1. bare NiSi (010) substrate (Pnma axes, b < a, c), C atom (bonded to 2 C and O, and to Ni of the surface) of intact adsorbed acetylacetone (enol), 0.89 nm⁻² coverage: RPBE ΔSCF on r2SCAN+rVV10 geometries (remark: its lab check passed, but had no case like this; the thin slab distorts; the surface is metastable, as it has a lower form) BE(C 1s) relative to the Fermi edge with single-line experimental calibration 286.11 eV
2. adsorbate-free Rh(111), C atom (in C6H18N3Si; bonded to 3 H and N; C-N 1.45 Å) of reacted SiH(NMe2)3 (split into C6H18N3Si (on Rh) and H (on Rh)), 1.01 nm⁻² coverage: RPBE ΔSCF on r2SCAN+rVV10 geometries (remark: its lab check passed, but had no case like this; other products may be lower; the hole is probably overscreened in this small cell) BE(C 1s) relative to the Fermi edge with single-line experimental calibration 285.44 eV
3. α-cristobalite SiO2(101) slab terminated by 2.4 Me3SiO and 2.4 OH groups per nm² of surface, C atom (in a molecule with no bond to the surface; bonded to 2 O and C) of intact adsorbed acetic acid, 0.61 nm⁻² coverage: HSE06 ΔSCF on r2SCAN+rVV10 geometries (remark: its lab check passed, but had no case like this; one of several forms of this termination; at best metastable, as a reacted form is lower; less sure, as electrons probably drifted into a level that the hole pulls down) C 1s XPS peak position on a binding-energy scale zeroed at the adsorbate-free surface's vacuum level and calibrated with one measured line 294.47 eV
4. gaseous 2,4-dimethyl-1,3-pentadiene (Hdmpd), C atom (bonded to 3 H and C; the lower in binding energy of 2 such; one of 2 alike), isolated molecule: PBEsol ΔSCF on r2SCAN+rVV10 geometries C 1s binding energy (referenced to the vacuum level, calibrated to one measured line) 290.46 eV, EB(C 1s) − EB(C 1s of C bonded to 4 H in gas-phase CH4) -0.38 eV
5. (2×1)-reconstructed Si(100) surface with each dimer atom capped by one H, C atom (in C2H4O2; bonded to 3 H and C) of reacted acetic acid (inserted into a surface Si-Si bond), 0.85 nm⁻² coverage: r2SCAN ΔSCF on r2SCAN+rVV10 geometries (remark: other products may be lower) C 1s XPS peak position on a binding-energy scale zeroed at the adsorbate-free surface's vacuum level and calibrated with one measured line 289.70 eV
6. amorphous HfO2 bearing 6.7 OH groups per square nanometer, C atom (bonded to 3 H and Al; 0.2 Å below the adsorbate-free surface's top heavy atom) of intact adsorbed AlMe2(OiPr), 0.84 nm⁻² coverage: PBEsol ΔSCF on r2SCAN+rVV10 geometries (remark: its lab check passed, but had no case like this; one small patch, and a learned potential made the glass) C 1s XPS peak position on a binding-energy scale zeroed at the adsorbate-free surface's vacuum level and calibrated with one measured line 287.82 eV
7. bare RuAl(110), C atom (bonded to H and 2 C, and to Ru of the surface) of intact adsorbed Ru(EtCp)2, coverage 1.00 per nm²: r2SCAN ΔSCF on r2SCAN+rVV10 geometries (remark: its lab check passed, but had no case like this; partly dissociated, with a bond stretched by over 18%; at best metastable, as a reacted form is lower) BE(C 1s) relative to the Fermi edge with single-line experimental calibration 284.42 eV
8. hydroxylated (001) surface of anatase TiO2 with 4.7 terminal OH groups per nm², C atom (in C9H21O6Ti; bonded to 2 O and 2 C) of the adsorbed product of the step O-Ti(OiPr)3* + O3 → O-Ti(OiPr)2(OCMe2-OOOH)* (earlier: Ti(OiPr)4 binds at O-H and loses OiPr as iPrOH), 0.78 nm⁻² coverage: r2SCAN ΔSCF on r2SCAN+rVV10 geometries (remark: its lab check passed, but had no case like this; the real surface's full reconstruction is left out; the product may have lower forms) C 1s XPS peak position on a binding-energy scale zeroed at the adsorbate-free surface's vacuum level and calibrated with one measured line 293.16 eV